DFT results

SevenNet-l3i5 (machine-learned potential) run on YFe2CoC (P4/mmm) finished: lowest optical phonon at the zone centre (negative if imaginary) = -93.16 cm⁻¹
PET-MAD-S 1.6+D3(BJ) (machine-learned potential) run on C6H5N3OS (P21), at 4 GPa finished: lowest optical phonon at the zone centre (negative if imaginary) = 42.29 cm⁻¹
PBEsol run on PuMn2 (P63/mmc) (remark: doubtful) finished: lowest optical phonon at the zone centre (negative if imaginary) = 51.13 cm⁻¹
PBEsol run on LuFeZn4 (F-43m) finished: lowest optical phonon at the zone centre (negative if imaginary) = 91.70 cm⁻¹
SevenNet-l3i5 (machine-learned potential) run on V2Ru (P-3m1) finished: lowest optical phonon at the zone centre (negative if imaginary) = 50.94 cm⁻¹
MACE-MPA-0 (machine-learned potential) run on tetragonal Sc2TaMn3 (#123) finished: lowest optical phonon at the zone centre (negative if imaginary) = 70.94 cm⁻¹
PET-OMat-S (machine-learned potential) run on ZnNi3S4 (P-43m) finished: lowest optical phonon at the zone centre (negative if imaginary) = 97.61 cm⁻¹
PBEsol run on hexagonal K2UF6 (#189) finished: lowest optical phonon at the zone centre (negative if imaginary) = 65.49 cm⁻¹
PET-OMat-S (machine-learned potential) run on V2Ti3Hf2N7 (R3m) finished: lowest optical phonon at the zone centre (negative if imaginary) = 78.40 cm⁻¹
PET-MAD-S 1.6 (machine-learned potential) run on cubic V12PbAs3 (#202) finished: lowest optical phonon at the zone centre (negative if imaginary) = 116.8 cm⁻¹
SevenNet-l3i5 (machine-learned potential) run on trigonal VCrC (#162) finished: lowest optical phonon at the zone centre (negative if imaginary) = 89.77 cm⁻¹
MACE-MPA-0 (machine-learned potential) run on Ir2Co3Rh (Pmm2) finished: lowest optical phonon at the zone centre (negative if imaginary) = 83.43 cm⁻¹